DFT results

Formula & Space group & Theory & Result \\
\hline
orthorhombic MgCuGa & Pnma, #62 & r2SCAN & interband part of Im ε(ω) at a photon energy of 3 eV 15; interband part of Im ε(ω) at a photon energy of 5 eV 3.7 \\
quadruple perovskite NaCu₃Ru₄O₁₂ & - & r2SCAN+U & interband part of Im ε(ω) at a photon energy of 3 eV 6.7; interband part of Im ε(ω) at a photon energy of 5 eV 6.6 \\
NiAs-type aluminium arsenide & P6₃/mmc, #194 & r2SCAN & interband part of Im ε(ω) at a photon energy of 3 eV 16; interband part of Im ε(ω) at a photon energy of 5 eV 19 \\
Sr2AuZn2 & C2/m & r2SCAN & interband part of Im ε(ω) at a photon energy of 0.5 eV 106; interband part of Im ε(ω) at a photon energy of 0.75 eV 55; interband part of Im ε(ω) at a photon energy of 1 eV 33; interband part of Im ε(ω) at a photon energy of 1.25 eV 22; interband part of Im ε(ω) at a photon energy of 1.5 eV 15; interband part of Im ε(ω) at a photon energy of 2 eV 7.7 \\
rhombohedral BaMgPdAu & R3m, #160 & r2SCAN & interband part of Im ε(ω) at a photon energy of 0.5 eV 44; interband part of Im ε(ω) at a photon energy of 0.75 eV 44; interband part of Im ε(ω) at a photon energy of 1 eV 31; interband part of Im ε(ω) at a photon energy of 1.25 eV 22; interband part of Im ε(ω) at a photon energy of 1.5 eV 16; interband part of Im ε(ω) at a photon energy of 2 eV 9.6 \\
tetragonal Pd₃Ga & P4/mbm, #127 & r2SCAN & interband part of Im ε(ω) at a photon energy of 3 eV 13; interband part of Im ε(ω) at a photon energy of 5 eV 7.0 \\
Ca2PtAuAl4 & Amm2 & r2SCAN & interband part of Im ε(ω) at a photon energy of 3 eV 14; interband part of Im ε(ω) at a photon energy of 5 eV 4.8 \\
cubic HfFeNi₄ & F4̄3m, #216 & r2SCAN & interband part of Im ε(ω) at a photon energy of 0.5 eV 41; interband part of Im ε(ω) at a photon energy of 0.75 eV 93; interband part of Im ε(ω) at a photon energy of 1 eV 80; interband part of Im ε(ω) at a photon energy of 1.25 eV 54; interband part of Im ε(ω) at a photon energy of 1.5 eV 44; interband part of Im ε(ω) at a photon energy of 2 eV 22 \\
orthorhombic Sc₆PS₄ & Cmcm, #63 & r2SCAN & interband part of Im ε(ω) at a photon energy of 0.5 eV 64; interband part of Im ε(ω) at a photon energy of 0.75 eV 45; interband part of Im ε(ω) at a photon energy of 1 eV 36; interband part of Im ε(ω) at a photon energy of 1.25 eV 23; interband part of Im ε(ω) at a photon energy of 1.5 eV 14; interband part of Im ε(ω) at a photon energy of 2 eV 9.6 \\
cubic HfNiRhSn & F4̄3m, #216 & r2SCAN & interband part of Im ε(ω) at a photon energy of 0.5 eV 33; interband part of Im ε(ω) at a photon energy of 0.75 eV 25; interband part of Im ε(ω) at a photon energy of 1 eV 21; interband part of Im ε(ω) at a photon energy of 1.25 eV 19; interband part of Im ε(ω) at a photon energy of 1.5 eV 13; interband part of Im ε(ω) at a photon energy of 2 eV 16 \\
monoclinic Y₂Au₂In₃ & C2/m, #12 & r2SCAN & interband part of Im ε(ω) at a photon energy of 0.5 eV 61; interband part of Im ε(ω) at a photon energy of 0.75 eV 56; interband part of Im ε(ω) at a photon energy of 1 eV 47; interband part of Im ε(ω) at a photon energy of 1.25 eV 36; interband part of Im ε(ω) at a photon energy of 1.5 eV 28; interband part of Im ε(ω) at a photon energy of 2 eV 20 \\
orthorhombic Sc₂HfCu₄Si₄ & Immm, #71 & r2SCAN & interband part of Im ε(ω) at a photon energy of 3 eV 18; interband part of Im ε(ω) at a photon energy of 5 eV 9.9 \\